Calculated properties

non-crystalline In–Ga–Zn oxide with [In]:[Ga]:[Zn] = 4:2:3, O atom (bonded to 3 In and 1 Zn; 3.32 Å from the defect) at interstitial H (charge -1; as H on metal; nearest metals Zn at 1.6 Å, In at 2.1 Å, In at 2.9 Å, In at 3.0 Å and In at 3.1 Å); r²SCAN (remark: such values missed their lab check; a learned potential made the glass; usually not the lowest form at this charge); quadrupole coupling C_Q of ¹⁷O: 2.21 MHz; field-gradient asymmetry η: 0.08
non-crystalline In–Ga–Zn oxide with [In]:[Ga]:[Zn] = 1:2:1, O atom (bonded to 1 Ga and 3 Zn; 3.90 Å from the defect) at an O vacancy (charge +2; the missing O was bonded to 1 In and 2 Ga; nearest metals In at 1.8 Å, Ga at 2.1 Å, Ga at 2.9 Å, Zn at 3.2 Å and Ga at 3.3 Å); LAK on r2SCAN geometries (remark: such values missed their lab check; a learned potential made the glass); quadrupole coupling C_Q of ¹⁷O: -3.88 MHz